With r2SCAN, we obtain for AgZnInF6 [P-31c] (at 300 K) a lattice thermal conductivity within one 100 nm grain (a) of 1.4 W/(m K), a lattice thermal conductivity within one 100 nm grain (b) of 1.4 W/(m K) and a lattice thermal conductivity within one 100 nm grain (c) of 0.82 W/(m K).